Computed values

(0 1 0) MoRe2B6 surface [Cmcm] / DFT-r2SCAN / work function Φ: 4.6 eV
VTc2Si [P4/mmm], (001) surface / DFT-PBEsol / work function Φ: 4.8 eV
(1 1 0) Pd3CuZn5 surface [C2/m], another cut / DFT-r2SCAN / work function Φ: 4.7 eV
MgCoIn [P42/mmc], (112) surface / DFT-r2SCAN / work function Φ: 3.9 eV
(1 1 1) Sr2AuTe surface [Cmcm] / r2SCAN+rVV10 / work function Φ: 2.7 eV
(01-12) Sn2SbTe3 surface [P-3m1] / DFT-r2SCAN / work function Φ: 4.3 eV
InO [P63/mmc], (10-10) surface / DFT-r2SCAN / work function Φ: 4.4 eV
(10-12) BaCu2 surface [P6/mmm] / DFT-r2SCAN / work function Φ: 2.6 eV
(11-20) PtBe4Al surface [P-6m2] / DFT-r2SCAN / work function Φ: 4.4 eV
(0 0 1) Sc4Se3S2 surface [C2/m] / r2SCAN+rVV10 / work function Φ: 3.9 eV
NbTcB3 [Cmcm], (131) surface / DFT-r2SCAN / work function Φ: 4.7 eV
TiW [Cmmm], (111) surface / DFT-r2SCAN / work function Φ: 4.6 eV
(1 1 0) KBaHfWO6 surface [F-43m] / r2SCAN+rVV10 / work function Φ: 3.4 eV
(1 2 1) PtCu4 surface [I4/m] / DFT-r2SCAN / work function Φ: 5.0 eV
Ta5W4B2 [Cmmm], (130) surface / DFT-r2SCAN / work function Φ: 4.1 eV
(10-10) D019 Co3Pt surface [P63/mmc] / DFT-r2SCAN / work function Φ: 5.0 eV
(1 0 0) TaNb2B2 surface [P4/mbm] / DFT-r2SCAN / work function Φ: 3.9 eV
(1 0 1) Nb3W surface [Pmma] / DFT-r2SCAN / work function Φ: 3.7 eV
(1 1 0) PtGe2 surface [Pnnm] / DFT-r2SCAN / work function Φ: 4.4 eV
NbW2 [I4/mmm], (102) surface / DFT-r2SCAN / work function Φ: 4.4 eV
(1 0 0) Ir2InP surface [Pmmn] / DFT-r2SCAN / work function Φ: 4.9 eV
(2 0 1) Cu3Si surface [Pmmn] / DFT-r2SCAN / work function Φ: 4.6 eV
MgPdSn [R-3m], (11-20) surface / DFT-r2SCAN / work function Φ: 4.2 eV
(0 1 3) Fe2Pd surface [Immm] / DFT-r2SCAN / work function Φ: 4.6 eV
(10-17) TbThSe2 surface [R-3m] / DFT-PBEsol / work function Φ: 3.2 eV
CaNiC [P42/mmc], (102) surface / DFT-r2SCAN / work function Φ: 3.3 eV
Ir2Sb3 [P63/mmc], (21-30) surface / DFT-PBEsol / work function Φ: 4.6 eV
Pd3Pb2Sb [P63/mmc], (21-30) surface / DFT-PBEsol / work function Φ: 4.4 eV
(2 1 1) cubic perovskite BaRuO3 surface / DFT-r2SCAN / work function Φ: 4.0 eV
(0 1 0) Sc4HfN5 surface [Immm] / DFT-r2SCAN / work function Φ: 2.3 eV
MgHfO2 [P63/mmc], (10-13) surface / DFT-PBEsol / work function Φ: 3.7 eV
(0001) Li2In3Ge3 surface [P-3m1] / DFT-PBEsol / work function Φ: 3.5 eV